First-principles data

- InGaZnO4 with an amorphous structure, O atom (bonded to 2 In, 1 Ga and 1 Zn; 3.03 Å from the defect) at an O vacancy holding two H (charge 0; as two H on metals; the missing O was bonded to 1 In and 2 Ga; nearest metals Ga at 2.0 Å, Ga at 2.0 Å, In at 2.4 Å, Zn at 2.9 Å and Zn at 3.0 Å): HSE06 on r2SCAN geometries (remark: such values missed their lab check; a learned potential made the glass) quadrupole coupling C_Q of ¹⁷O 4.81 MHz
- α-quartz SiO2 (#154), F_O-Va_O, q = -1: r²SCAN Bader charge of Si (one atom 1.4 Å from the defect's centre) 2.89 e, Bader charge of Si (one atom 1.7 Å from the defect's centre) 2.05 e, Bader charge of O (one atom 1.9 Å from the defect's centre) -1.61 e, Bader charge of O (one atom 2.1 Å from the defect's centre) -1.62 e, Bader charge of O (one atom 2.3 Å from the defect's centre) -1.61 e, Bader charge of O (one atom 2.8 Å from the defect's centre) -1.62 e
- OH-terminated m-HfO2(-111) (terminal OH: 2.3 nm⁻², bridging OH: 2.3 nm⁻²), reacted SiCl4 (split into Cl3Si (on Hf and O) and Cl (on Hf)), areal coverage of 0.76 per square nanometer: r2SCAN on r2SCAN+rVV10 geometries (remark: other products may be lower) shift of the vacuum level by the adsorbate (relative to the adsorbate-free surface) 0.68 eV
- Si (Fd-3m), interstitial Fe at the Frank partial of interstitial type, Burgers vector 1/3⟨111⟩, line along ⟨110⟩, fault plane (111), core structure: 5/7 ring, with every atom fourfold, one defect per 15.4 Å of line: r²SCAN (remark: not checked against measurements; an electronic state is unsure) transition level above the bulk valence band (+1/0, at the core) 0.25 eV, transition level above the bulk valence band (+1/0, in the bulk) 0.15 eV
- isolated W adatom on Ru(0001) under 1.5% biaxial compressive strain: RPBE (remark: not checked against measurements) hopping diffusion barrier in the easiest direction 0.609 eV
- SiF overlayer on Mo(110), supercell area of 1.12 nm²: optB88-vdW//rev-vdW-DF2 mean formation energy per adsorbate (13.4 per nm², against HF(g), SiH4(g) and H2(g)) -1.98 eV
- amorphous Al2O3 with 7.2 OH per 100 Å² of surface, reaction OH* + Hhfac → hfac* + H2O (Hhfac = hexafluoroacetylacetone (enol)), surface cell area 1.11 nm²: ωB97M-V//r2SCAN+rVV10 (remark: not checked against measurements; one patch of a glass that a learned potential made; the slab has a lower form) reaction energy (from the separated reactants to the adsorbed products) -1.48 eV, reaction energy (from the separated reactants to the separated products) -0.15 eV, desorption energy of the gaseous product 1.33 eV
- reaction Zr(N(CH3)2)* → Zr* + N(CH3)2* on Si-terminated ZrSi2(021) (axes c < a < b): harmonic transition-state theory on RPBE//rev-vdW-DF2 (remark: the barrier may be too low, as DFT didn't follow the whole path) log10 of the forward rate constant in s⁻¹ (200 °C) -7.0, log10 of the forward rate constant in s⁻¹ (300 °C) -3.8, log10 of the forward rate constant in s⁻¹ (400 °C) -1.5, log10 of the backward rate constant in s⁻¹ (300 °C, per site at unit coverages) 3.4
- Al2O3 on the As-terminated (001) face of In0.5Ga0.5As, Ga atom (bonded to 1 O at 1.93 Å and 3 As at 2.43 to 2.61 Å; bonded to the added O; 2.1 Å into the In0.5Ga0.5As from the interface) at O on As's site with added H (charge +2; 3.0 Å into the In0.5Ga0.5As from the interface) in a stack: r2SCAN ΔSCF on HSE06 geometries (remark: atoms' shifts narrowly missed their lab check; one small model of the interface; the alloy is an ordered stand-in; a final state kept from drawing electrons into an empty level) core-level Ga 2p binding-energy shift (relative to the mean line inside the In0.5Ga0.5As without the defect) 0.98 eV
- 4H-SiC, Ta_i defect, spin magnetic moments of 1 and 0 μB in charge states +2 and +1, respectively: HISS mass-weighted displacement ΔQ between the charge states (+2/+1) 1.42 amu^½ Å, largest displacement of an atom between the charge states (+2/+1) 0.09 Å